DFT-LDA gives a sheet of Sn₂SeTe in C2/m (2 layers) an IP of 4.50 eV.
r²SCAN+D3(BJ) gives SrBiO₂Cl(100) surface in Cmcm (8.5 Å film) an IP of 5.99 eV.
optB88-vdW predicts that the (11-20) surface of In2GaAlN4 in P3m1 (8.4 Å film) has an IP of 5.59 eV.
DFT-LDA predicts that the (001) surface of diamond cubic Si in Fd-3m (6.8 Å film, hydrogen-capped) has an IP of 5.35 eV.
HSE predicts that Ruddlesden–Popper KLaTiO₄(100) surface (9.5 Å film) has an IP of 5.42 eV.
PBE+D4 gives KTlCl₂(10-10) surface in P-3m1 (7.5 Å film) an IP of 6.08 eV.
GGA-PBE predicts that the (010) surface of BiSI in Pnma (4.2 Å film) has an IP of 6.35 eV. Measurements on BiSI (Pnma) find an ionisation energy of 6.1 eV (approximate; BiOI contamination observed on sample surface).
r²SCAN gives a sheet of 3R-MoTe₂ in R3m (1 layer) an IP of 5.00 eV. Experimentally, MoTe2 (P63/mmc) has an ionisation energy of 4.9 eV ((0001) face, photoemission).
HSE predicts that YSc₂AlN₄(010) surface in Cm (6.3 Å film) has an IP of 4.22 eV.
GGA-PBE gives InGaAlN₃(100) surface in P2₁ (9.8 Å film) an IP of 5.42 eV.
HSE06@PBE predicts that a sheet of BiSbSe₂Te has an IP of 5.84 eV.
GGA-PBE predicts that the (010) surface of MgZn2O3 in Imm2 (14.5 Å film) has an IP of 6.24 eV.
GGA-PBEsol predicts that AlSc₂N₃(001) surface in I4/mmm (19.6 Å film) has an IP of 2.89 eV.
DFT-LDA predicts that a sheet of Pt₃S₂Se₄ in C2/m (1 layer) has an IP of 6.11 eV.
r²SCAN+rVV10 gives zinc blende SiGe(110) surface (7.8 Å film, hydrogen-capped) an IP of 4.72 eV.
r²SCAN+D3(BJ) gives a sheet of Sb2SeTe2 in R3m (1 layer) (remark: doubtful) an IP of 5.04 eV.
SCAN gives a neutral S-on-Se antisite in a sheet of GeSSe (36-atom cell) (remark: doubtful) an IP of 6.40 eV.
AM05 gives a sheet of FePS₃ an IP of 4.84 eV.
PBE0@PBE gives GeSi₅(11-20) surface in P3m1 (3.9 Å film, hydrogen-capped) an IP of 5.86 eV.
GGA-PBE gives a (0001) film of In₂O₃ (about 10 Å thick, with Y for the outermost In) an IP of 3.73 eV.
GGA-PBE predicts that the (100) surface of α-PbO2-type SnO2 in Pbcn (4.8 Å film) has an IP of 7.86 eV. Experiment gives SnO2 (P42/mnm) an ionisation energy of 7.9 eV (valence band maximum relative to vacuum).
r²SCAN0 predicts that a sheet of CdCl2-type NiCl₂ in R-3m (2 layers) has an IP of 8.96 eV.
GGA-PBEsol gives Si₃C(11-20) surface in P3m1 (6.7 Å film) an IP of 4.74 eV.
GGA-PBE predicts that the (11-20) surface of MnHgTe2 in R3m (4.5 Å film) (remark: not the ground state) has an IP of 4.36 eV.